First-principles data

α-bismuth selenide, Nb_Bi | DD-RSH-CAM (remark: spin-orbit coupling matters here, and is left out; less sure for a partly filled d or f shell; this method missed its lab check) | transition level above valence band (+2/+1) 0.52 eV | transition level below conduction band (+2/+1) 0.23 eV
a-In-Ga-O (cation ratio In:Ga = 2:1), O atom (neighbours In at 2.17 Å (which has 5 O), In at 2.18 Å (6 O), In at 2.18 Å (5 O), In at 2.29 Å (6 O)), sample 7, generated by quenching, no defect introduced, smeared by 1 eV, energy axis anchored to the peak position measured for ZnO | LAK with a full core hole on r²SCAN geometries (remark: not checked against measurements; a learned potential made the glass) | peak cross-section of the O K-edge absorption (1st of 2 peaks) 1.35 Mb | peak cross-section of the O K-edge absorption (2nd of 2 peaks) 0.82 Mb